- Br$_6$K$_2$Se (Fm-3m): PBE m$_e$* 0.39 m_0
- TlAlPAs (P3m1): RPBE bulk modulus B$_0$ 51 GPa